First-principles data

- BaAg2SnSe4 [I222]: r2SCAN+rVV10 Ag rms displacement from equilibrium along a, ⟨u_a²⟩^(1/2), at 298 K 0.153 angstrom, r.m.s. amplitude of vibration of silver parallel to the b axis at 298 K 0.187 angstrom, rms vibrational amplitude of silver in the c direction at 298 K 0.195 angstrom, Ba rms displacement from equilibrium along a, ⟨u_a²⟩^(1/2), at 298 K 0.136 angstrom, r.m.s. amplitude of vibration of barium parallel to the b axis at 298 K 0.125 angstrom, rms vibrational amplitude of barium in the c direction at 298 K 0.112 angstrom